Computed values

r²SCAN gives (NH$_4$)$_3$CsSn$_4$F$_{12}$ (P1) an ε$_∞$ (r2SCAN) of 2.52. r²SCAN predicts that LaTeI (Pnma) has an ε$_∞$ (r2SCAN) of 6.37. r²SCAN predicts that TlAgF$_2$ (R$\bar{3}$m) has an ε$_∞$ (r2SCAN) of 4.37. r²SCAN predicts that PbCd7Cl12F6 (P312) has an ε$_∞$ (r2SCAN) of 3.23. r²SCAN gives Ba$_5$SrMg$_2$Si$_4$O$_{16}$ (P2/c) an ε$_∞$ (r2SCAN) of 3.22. r²SCAN gives Zn$_2$BPN$_4$ (I$\bar{4}$) an ε$_∞$ (r2SCAN) of 5.14. r²SCAN predicts that Ca$_{23}$HgSn$_4$O$_{32}$ (Cmmm) has an ε$_∞$ (r2SCAN) of 3.45. r²SCAN predicts that Al$_5$Si$_4$C$_4$N$_5$ (P3m1) has an ε$_∞$ (r2SCAN) of 5.27. r²SCAN predicts that chalcopyrite BeSiP$_2$ has an ε$_∞$ (r2SCAN) of 8.67. r²SCAN gives Ag$_3$ZnO$_4$ (R$\bar{3}$m) an ε$_∞$ (r2SCAN) of 7.07. r²SCAN predicts that gurimite (Ba$_3$V$_2$O$_8$) has an ε$_∞$ (r2SCAN) of 3.68. r²SCAN gives NaYP2S6 (C2) an ε$_∞$ (r2SCAN) of 4.63.